Simulation summary

DFT-HSE06 run on beta-Ga2O3 in C2/m, gallium-site calcium adjacent to lithium in an interstitial position (Ca(Ga)–Li(i)), charge +1, spin 1/2, on the Ga site with 6 O at a mean 2.00 Å, about C1 symmetry, nucleus: Li with 4 O at 1.74 to 2.26 Å and 3 Ga at 2.34 to 2.54 Å, part of the defect, 5.21 Å from the atom with the most spin finished: smallest-magnitude principal component of the ⁷Li HFC tensor = -0.19 MHz, A(⁷Li) principal value (middle in magnitude) = -0.20 MHz, A(⁷Li) principal value (largest in magnitude) = 0.38 MHz